{"compound": "Ba2HI2Cl", "space_group": "P-4m2", "method": "r2SCAN+rVV10", "formation energy from the elements [eV atom⁻¹]": -1.98}
{"compound": "CaReO4I", "space_group": "C2/m", "method": "r2SCAN+rVV10", "formation energy from the elements [eV atom⁻¹]": -2.08}
{"compound": "Pd3Cu2Au8", "space_group": "P2/m", "method": "r²SCAN", "formation energy from the elements [eV atom⁻¹]": -0.05}
{"compound": "V12Zn3Ga", "space_group": "Pmmm", "method": "r²SCAN", "formation energy from the elements [eV atom⁻¹]": -0.08}